DFT results

Q: What does r2SCAN+SOC give for orthorhombic Rb$_{2}$AuBr in Cmcm (keeping the Rb$_{2}$AuCl lattice)?
A: The calculated smallest direct gap is 0.610 eV.

Q: What does optB86b-vdW give for Mg2CdZn2O5 in I-4m2?
A: The volume is 12.8 Å³ per atom.

Q: What does vdW-DF give for ZrNb₂ReS₈ (zirconium niobium rhenium sulfide) in P3m1 (remark: doubtful: a missing or small moment may come from starting with too little spin, or none)?
A: The largest spin moment on one atom is 0.002 μB.

Task: estimate the AM05 result for Ba4Zn in I4/mmm.
Answer: density of states within about 0.2 eV of the Fermi level 1.252 states/eV per atom